{"formula": "tsumoite (bismuth monotelluride)", "case": "(0001) slab", "xc": "r²SCAN+D4", "electron work function [eV]": 4.58}
{"formula": "(10-12)-oriented NiAs-type vanadium phosphide surface", "xc": "r2SCAN", "electron work function [eV]": 4.54}